First-principles data

Formula	Symmetry	Method	Average distance from Te to its 2 nearest neighbors [angstrom]
monoclinic Ge2BiSb3Te8	No. 8	DFT (PBEsol)	2.915